DFT results

Crystal  Symmetry  Case  Method  Remark  Result
CsK  Pm-3m  -3% biaxial strain in the (001) plane, other dimensions held  PBEsol  doubtful: the differences between the cells may be largely numerical noise or rounding; without LO-TO splitting  highest phonon wavenumber at q = 0 (without LO–TO splitting) 61 cm⁻¹
strontium hydride fluoride  No. 216  -  PBEsol  -  mean atomic volume 16.0 Å^3/atom
Sc2WN2O2  No. 187  -  MACE-MPA-0 (machine-learned potential)  -  mean atomic volume 12.5 Å^3/atom
Ge9Si  No. 160  +1.2% biaxial strain parallel to (0001)  Tersoff (force field)  -  mean atomic volume 22.8 Å^3/atom